Simulation summary

r2SCAN meta-GGA predicts that K2Na2Sr2Hg2BiSbAs2 (Pm) has a total magnetic moment per atom of 0.00 Bohr magnetons per atom.
r2SCAN meta-GGA gives PaNiC$_2$ (protactinium nickel carbide) (No. 129) a shear elastic modulus of 132.2 GPa.
r2SCAN meta-GGA predicts that BP (No. 160) has an ε$_∞$ (r2SCAN) of 8.76. Experimentally, BP (zinc-blende, F-43m) has an electronic permittivity of 8.2.
r2SCAN meta-GGA predicts that La$_2$BeGeO$_6$ (No. 5) has a cell volume per atom of 13.3 Å³/atom.
r2SCAN with the gap of HSE06, with independent particles gives RhSbSe (No. 198) an Im(ñ) of the film at 365 nm of 2.77 and a n$_{film}$(365 nm) of 3.60.
r2SCAN meta-GGA predicts that Ta$_2$WMoN$_2$ (tantalum tungsten molybdenum nitride) (No. 99) has a shear elastic modulus of 188 GPa and an E-modulus of 475 GPa.
HSE06 hybrid DFT gives In$_2$Ta$_4$O$_{11}$ (indium tantalum oxide) (No. 167) a calculated band gap E$_g$ of 1.59 eV.
phonons alone in r2SCAN, at 300 K predicts that Y$_8$N$_7$ (yttrium nitride) (No. 225) has an electron mean free path λ at 300 K (r2SCAN) of 12.5 nm.
Boltzmann equation in the hybrid HSE06 gives Co2FeAu3O6 (C2/m) (temperature: 300) a HSE06-BTE average phonon linewidth normalized by frequency at 300 K of 0.76 % and an off-diagonal fraction κ$_{OD}$/κ$_L$ at 300 K from phonon Boltzmann transport at the HSE06 level of 0.91 %.
Boltzmann equation in PET-MAD, on a structure that the potential relaxed and DFT didn't predicts that Be7SiN6 (R-3m) (temperature: 300) has an average phonon linewidth-to-frequency ratio at 300 K from the Boltzmann transport equation with a machine-learned interatomic potential of 10.72 %.
r2SCAN+rVV10 gives the (130) face of Cs$_3$Fe$_2$AuAl$_2$H$_{12}$ (No. 2) (treated as non-magnetic) a surface energy per unit area of 0.20 J/m^2.
r2SCAN meta-GGA gives Ir$_2$Si$_3$ (iridium silicide) (No. 11) a cell volume per atom of 14.5 Å³/atom.
r2SCAN+U gives LiCuFeSnS4 (I-4) a total magnetic moment per atom of 0.00 Bohr magnetons per atom.
r2SCAN meta-GGA predicts that a K2Pb3ThF12(10-11) slab (P-6) has a surface energy per unit area of 0.42 J/m^2.
r2SCAN meta-GGA gives RuTa$_2$O$_6$ (ruthenium tantalum oxide) (No. 136) a total magnetic moment per atom of 0.00 Bohr magnetons per atom.
HSE06 hybrid DFT gives NaTl$_2$AgMo$_9$Se$_{11}$ (No. 2) a calculated minimum vertical gap between the valence and conduction bands of 1.52 eV, a mass per unit volume of 6.99 g/cm^3 and a decomposition energy ΔE$_d$ (compound minus competing phases) of 4 meV per atom.